Computed values

tetragonal Ti4NbCu3 (space group P4/mmm, no. 123) by DFT (PBEsol) (remark: doubtful) → cell length c 12.13 Å